Calculated properties

When Al4PAs2Sb (space group Cm) (on the lattice of Ga4PAs2Sb) is calculated with DFT (PBEsol), the mean NN distance is 2.431 Å and the average nearest-neighbor distance at the 4-coordinate Al site is 2.479 Å.
When La2CuO4 (space group I4/mmm) (on the lattice of Nd2CuO4) is calculated with DFT (PBEsol) (remark: doubtful), the DOS near E<sub>F</sub> (about ±0.2 eV) is 0.163 states/eV per atom.
When Cs<sub>2</sub>VPbCl<sub>6</sub> (space group Fm-3m) is calculated with revPBE, the formation energy from the elements is -1.76 eV atom⁻¹.
We ran DFT-LDA on Cs<sub>2</sub>AgYF<sub>6</sub> (space group I4/mmm) and found that its cell volume per atom is 18.1 A^3/atom.